Simulation summary

According to r2SCAN, an extra In atom in amorphous LaAlO3 (charge +3, mean over cells) (remark: not checked against measurements; a learned potential made the glass; a lower path may be missing) has a migration barrier over 10 Å from the lowest-energy site of 3.44 eV. According to r2SCAN, an extra Fe atom in fluorosilicate glass (SiOF) with 7% F (charge +1, mean over cells) (remark: not checked against measurements; the glass is a bond-switching model) has a migration barrier over 10 Å from the lowest-energy site of 0.57 eV. At the r2SCAN level, an extra Co atom in hydrogenated amorphous carbon (a-C:H) with 36% H (charge 0, mean over cells) (remark: not checked against measurements; the glass is a bond-switching model; charge or spin leaves the guest in some cells; the glass settles at the lowest site, which raises the barrier; a lower path may be missing) shows a migration barrier over 10 Å from the lowest-energy site of 2.60 eV. At the PBEsol on r2SCAN geometries level, an additional nickel atom in the amorphous LaAlO3 matrix (charge 0, mean over cells) (remark: not checked against measurements; a learned potential made the glass) shows a migration barrier over 10 Å from the lowest-energy site of 1.71 eV.